First-principles data

| Crystal | Symmetry | Method | Result |
|---|---|---|---|
| PbCd₂HgSe₄ | I-42m | SOGGA | orientationally averaged effective hole mass (harmonic average) 0.915 m0; GH 4.92 GPa; VRH Young's modulus 14.27 GPa; C11 55.21 GPa; C12 43.41 GPa; C13 43.85 GPa |
| MgHg₂Se₃ | Imm2 | HSE | cell volume per atom 28.4 Å³ per atom |